amorphous InGaZnO4 of low density (5.24 g/cm³), O atom (bonded to 2 In and 2 Zn at 1.97 to 2.23 Å), defect-free, quenched sample 4 by LAK on r2SCAN geometries (remark: such values missed their lab check; a learned potential made the glass) -> NQCC C_Q for ¹⁷O -2.00 MHz